First-principles data

Q: What does GGA-PBEsol give for substitutional As on the Sb site (next to 4 Ca and 8 Sb) in calcium diantimonide (space group Fddd) (1/16 substitution)?
A: The ΔE_sub is 0.09 eV.

Task: estimate the GGA-PBEsol result for Sc substituting for Zr in Hf3Zr2Ge3 (space group P63/mcm) (1 in 8) (remark: doubtful).
Answer: ΔE_sub 0.00 eV

Task: estimate the GGA-PBEsol result for the silver metaborate (110) surface (space group I-42d) (film 4.9 angstroms in thickness).
Answer: surface energy σ 0.38 J/m2

Q: What does r2SCAN+rVV10 give for substitutional Te on the Br site (site 1 of 2) in KSr2InBr6 (space group R3) (1/18 substitution)?
A: The total spin moment per cell is 1 Bohr magnetons and the largest local magnetic moment (spin contribution) is 0.297 Bohr magnetons.

Q: What does GGA-PBEsol give for substitutional Se on the Cl site (site 1 of 6) in KTcCl3 (space group Cc) (1/24 substitution)?
A: The theoretical maximum bandgap in the neighbourhood of the Fermi energy is 0.994 eV and the theoretical E_LUMO − E_HOMO is 0.428 eV.

Task: estimate the HSE result for the Y3AuAl3Ge2 (10-10) surface (space group P-62m) (film 6.0 angstroms in thickness).
Answer: electron work function 2.97 eV

Task: estimate the r²SCAN result for neutral antisite Zn on the Rh sublattice in HfRh2Zn (space group P4/mmm) (supercell of 32 atoms).
Answer: mean outward displacement of first-shell atoms from the defect site 0.011 Å and greatest distance moved by any host atom 0.064 Å

Task: estimate the HSE result for a (101)-cut slab of Ta4FeRh (~8 Å thick, outermost Fe replaced by Ru).
Answer: theoretical E_gap 0.00 eV